Computed values

Crystal	Symmetry	Case	Method	Remark	Result	measured
IrNi4	-	(100) film, about 8 Å thick ({310} on the underlying cubic axes), with Pt for the outermost Ni	HSE06	doubtful	work function 4.9 eV	-
alpha-PbO2-type calcium chloride	-	calcium-site scandium (Sc_Ca), 1 in every 8 substituted	r2SCAN	-	lattice constant a 6.242 Å; lattice constant b 7.616 Å; lattice constant c 6.892 Å; mean distance from the doped site to its 6 nearest neighbours 2.638 Å; change in volume per atom -1.684 %	-
ZrFe6P4	P-6m2, No. 187	neutral iron monovacancy (V_Fe) (4-fold site), 33-atom cell, μi = μi(pure element)	WC	doubtful: it includes the strain energy of another functional's geometry	defect formation energy 1.4 eV	-
zirconium silicate (ZrSiO4)	I4_1/amd, No. 141	zirconium-site vanadium, 1 in every 8 substituted	r2SCAN	-	net spin moment of the cell 1 μB; largest spin moment on one atom 0.971 μB	-
Pt4Si	P4/nmm, No. 129	-	PBEsol	-	density of states within about 0.4 eV of the Fermi level 0.642 states/eV per atom	-
Zr4GaSi	-	(101)-oriented film, thickness ≈ 8 Å, indices referred to the ordered cell, Sn substituted for the outermost Ga	r2SCAN	-	density of states within about 0.2 eV of the Fermi level 0.785 states/eV per atom	-
Na4UO5	I4/m, No. 87	-	HSE06	-	energy of formation -2.4 eV per atom	formation enthalpy -2457 kJ/mol (298.15 K, solution calorimetry)
Ir2Co3	I4/mmm, No. 139	iridium-site iron (Fe_Ir), 1 in every 10 substituted	PBEsol+DMFT	-	largest lasting moment of a d shell in the paramagnet 1.411 μB; largest instantaneous moment of a d shell 2.228 μB	-
alpha-PbCl2-type manganese(II) fluoride	-	(001) face, 6.9 Å thick film	r2SCAN	not the ground state; doubtful: the cells may differ in a second way, such as a distortion that only some of them made, so their differences needn't come from the stated change	surface energy 0.3 J/m²	-
Co4Sb4Te3S	P1	-	PBEsol	-	energy of formation -0.3 eV per atom	-
FeCo3Ge	Cmcm	-	HSE03	-	net moment 1.6 μB per atom	-
PtAu3	P-6m2, No. 187	(11-20) face, 7.0 Å thick film	HSE06	doubtful: it includes the strain energy of another functional's geometry	surface energy 1.2 J/m²	-
Sr2TaO4	I4/mmm, No. 139	-	MACE-MPA-0 (machine-learned potential)	-	bulk modulus 127 GPa	-
BiSb3S6	P2_1/m, No. 11	-	PBEsol	doubtful	mean electronic relative permittivity 14.93; long-wavelength refractive index (mean over directions) 3.864	-
Al2B5N5As2	R3m, No. 160	nitrogen-site phosphorus (P_N) (site 4 of 5), 5% P substitution	LDA	-	density of states within about 0.4 eV of the Fermi level 0.082 states/eV per atom	-
CuAsTe3	Cmc2_1, No. 36	(100) face, 8.5 Å thick film	r2SCAN	-	mean distance to the nearest neighbour 2.616 Å; distance between the film's outermost nuclei 7.457 Å; shortest distance between two atoms 2.518 Å	-
Mo3W3Ir4Ni2	Imm2, No. 44	-	HSE06	-	density of states within about 0.4 eV of the Fermi level 0.605 states/eV per atom	-
calcium peroxide (CaO2)	-	(001)-oriented film, roughly 14 Å in thickness, outermost Ca sites occupied by Ba	HISS	-	ionization potential 2.7 eV	-
NbCoTe2	P3m1	neutral Nb vacancy, 36-atom cell	r2SCAN+rVV10	doubtful: the moment doesn't fit the electron count, so bands are partly filled on this k-mesh	net spin moment of the cell 2.251 μB; largest spin moment on one atom 1.167 μB	-
NiBiAsO5	P-1, No. 2	nickel-site cobalt (Co_Ni), 1 in every 4 substituted	optB88-vdW	-	net spin moment of the cell 9 μB; largest spin moment on one atom 2.607 μB	-
AuAgCuIn3	C2/m, No. 12	(110) face, 14.1 Å thick film	r2SCAN	-	surface energy 0.5 J/m²	-
ZrNb4Mn5	P4/mmm	(101) surface, 6.0 Å film	r2SCAN	doubtful: it includes the strain energy of another functional's geometry	surface energy 2.2 J/m²	-
MAX-phase Zr2InN	-	nitrogen-site sulfur (S_N), 1 in every 8 substituted	HSE06	doubtful: it includes the strain energy of another functional's geometry	substitution energy 1.3 eV	-
ZnGaNO	Pmc21	neutral Zn-on-Ga antisite, 32-atom cell	HSE06	-	calculated widest gap near the Fermi level 1.946 eV; calculated gap between filled and empty levels 0.262 eV; net spin moment of the cell 1 μB; largest spin moment on one atom 0.244 μB	-